According to r2SCAN+rVV10, PuLaO2Br2 (#99) has an electric field gradient Vzz at La of 9.03 ×10²¹ V/m², an asymmetry parameter η of the La EFG tensor of 0.25, an abs(CQ) for La of 45.0 MHz, a highest ν_NQR(La) of 9.57 MHz, an electric field gradient Vzz at O of -1.27 ×10²¹ V/m² and an asymmetry parameter η of the O EFG tensor of 0.39.
According to DFT-r2SCAN, Al2Ir3La (#191) has an abs(CQ) for Al of 10.1 MHz and a highest ν_NQR(Al) of 3.02 MHz.
According to DFT-r2SCAN, Mo2Cs3O6F3 (#194) has a rigidity modulus of 12.1 GPa, a modulus of elasticity in tension of 31.2 GPa, a ν of 0.29, a D_calc of 4.54 g/cm³, a modulus of hydrostatic compression of 24.4 GPa and a universal elastic anisotropy index of 0.09.
According to DFT-r2SCAN, Ba2AsF7 (C2/c) has a DOS effective mass md* of the conduction band of 6.1 m_0, a NC (300 K) of 3.8e+20 per cm³, an energy of the next conduction band above the lowest one of 0.10 eV, a valence-band hole effective mass of 11 m_0, a density-of-states mass md* for holes of 11 m_0 and a valence band effective density of states Nv at 300 K of 9.1e+20 per cm³.